Computed values

[HSE06] Pt₂Cu₃Ni₃ [Fmmm] (remark: doubtful): alloy formation enthalpy from the Pm3̄m parent compounds PtNi₃ and PtCu₃ = 1.714 meV per atom